Calculated properties

According to r²SCAN, Y3SbP2 (P-3m1) has an ε_2 at 0.5 eV excluding the intraband (Drude) term of 4.7, an ε_2 at 0.75 eV excluding the intraband (Drude) term of 8.8, an ε_2 at 1 eV excluding the intraband (Drude) term of 7.8, an ε_2 at 1.25 eV excluding the intraband (Drude) term of 7.9, an ε_2 at 1.5 eV excluding the intraband (Drude) term of 8.9 and an ε_2 at 2 eV excluding the intraband (Drude) term of 12.

At the r²SCAN level, Sc4As2SeS (P2/m) (remark: metallic, and in good metals electrons carry most of the heat) shows a Pugh's ductility index (B/G) of 1.49, a speed of sound (longitudinal) of 6.13 km s⁻¹, a S-wave velocity V_S of 3.65 km s⁻¹, a mean sound velocity v_m of 4.04 km s⁻¹, a Debye temperature of 445 K and a lower limit of lattice thermal conductivity of 1.0 W m⁻¹ K⁻¹.